a Fe5Co4Pd(101) slab in P4/m (film 10.4 angstroms in thickness) was studied in r2SCAN, where its mean distance to the nearest neighbour equals 2.395 Å, its distance between the film's outermost nuclei equals 9.703 Å and its shortest distance between two atoms equals 2.289 Å.
Within rev-vdW-DF2, a sheet of HgHI in P1 (1 layer) is found to have an ionization energy of 6.33 eV.
Within AM05, a Sn substitutional on Mg (Sn_Mg) in Mg6Si2N in Fm-3m (1 out of 48) (remark: doubtful: it includes the strain energy of another functional's geometry) is found to have a substitution energy of 0.84 eV.
Within PET-MAD-S 1.6 (machine-learned potential), a neutral H interstitial in BaAu3Ga2 in P6/mmm (36-atom cell, from the pure elements) is found to have a formation energy of 0.54 eV.